Calculated properties

Formula	Space group	Case	Method	Remark	Bulk modulus [GPa]
Zn$_{2}$Cd$_{2}$Se$_{3}$Te	#5	-	Stillinger-Weber (force field)	-	60
SnCu$_{14}$Mn	#123	-	r2SCAN meta-GGA	-	146
Pd$_{2}$La$_{3}$Ge$_{2}$	#71	-	PET-OMat-S (machine-learned potential)	-	63
Al$_{4}$InN$_{2}$As$_{3}$	#119	-	GGA-PBEsol	-	95
Pb$_{4}$Po$_{3}$Te	#221	-	GGA-PBEsol	-	43
Co$_{2}$PtW$_{2}$Si$_{4}$	#156	-	r2SCAN meta-GGA	-	214
Ga$_{2}$NiCo$_{2}$PtFe$_{2}$	#115	-	SevenNet-l3i5 (machine-learned potential)	-	171
RuKF$_{2}$Cl$_{2}$	#123	-	MACE-MPA-0 (machine-learned potential)	-	49
Ba2AlNbO6	Fm-3m	-	HSE06 hybrid DFT	-	176
Al$_{4}$Ga$_{2}$Sb$_{3}$As$_{3}$	#156	-	GAM	-	49
TaNb6	I4/mmm	-	PET-MAD-S 1.6 (machine-learned potential)	-	110
CuCoPtTi	#47	-	MACE-MPA-0 (machine-learned potential)	-	202
Ag$_{2}$Ba$_{3}$Sb$_{4}$	#12	-	r2SCAN meta-GGA	-	37
Mn3PbGe2	P6/mmm	-	SevenNet-0 (machine-learned potential)	-	86
PbCaTe$_{2}$	#123	-	vdW-DF-cx	doubtful: the differences between the cells may be largely numerical noise or rounding	48
RuTa$_{2}$Ge$_{2}$	#127	at the lattice parameters of Hf$_{2}$RuGe$_{2}$	r2SCAN meta-GGA	-	148
NiCoMoSi$_{6}$	#44	-	MACE-MPA-0 (machine-learned potential)	-	165
InScNa$_{2}$Cl$_{6}$	#146	50% unlike-species pairs, R3 ordering	SevenNet-0 (machine-learned potential)	-	18
KCdCO$_{3}$H	#187	-	SevenNet-l3i5+D3(BJ) (machine-learned potential)	-	55
ZnKN$_{3}$O$_{6}$	#146	at the lattice parameters of KCdN$_{3}$O$_{6}$	SevenNet-l3i5 (machine-learned potential)	doubtful: a control may not isolate what it is meant to, or may not be quite as described	12
Ni$_{2}$Au$_{3}$Ca	#191	-	GGA-PBEsol	-	132
In$_{2}$Zr$_{2}$C	#166	-	GGA-PBEsol	-	105
CuBiTe	C2/c	on the lattice of AuBiTe	r2SCAN meta-GGA	-	15
K$_{2}$GeBr$_{4}$	#139	-	PET-MAD-S 1.6 (machine-learned potential)	-	19
Al$_{4}$AgCuNi$_{6}$	#139	-	PET-OMat-S (machine-learned potential)	-	152
Al$_{5}$Ga$_{3}$N$_{7}$P	#156	-	PET-MAD-S 1.6 (machine-learned potential)	-	171
NiFe$_{7}$	#47	-	MACE-MPA-0 (machine-learned potential)	-	194
CuRb$_{5}$O$_{2}$Te	#123	at the lattice parameters of Cs$_{5}$CuO$_{2}$Te	SevenNet-0 (machine-learned potential)	-	10
BaSnV2O8	P-3m1	-	GGA-PBEsol	-	72
RhRbS$_{2}$	#166	-	WC	-	73
Al$_{5}$Co$_{4}$Ta	#123	-	HISS	-	204
C$_{26}$H$_{8}$I$_{2}$F$_{14}$N$_{2}$O$_{4}$	#2	-	SevenNet-l3i5+D3(BJ) (machine-learned potential)	-	11